When Zr3N (R-3c) is calculated with r²SCAN-L, the ΔH_f is -0.98 eV per atom. We ran r2SCAN meta-GGA on spinel MgAl5O7N (R3m) and found that its ΔH_f is -3.01 eV per atom. We ran r2SCAN meta-GGA on orthorhombic VFe14Al (Cmmm) and found that its ΔH_f is -0.08 eV per atom. We ran HSE06+D3 on PbS2 (P42/nmc) and found that its ΔH_f is 0.03 eV per atom.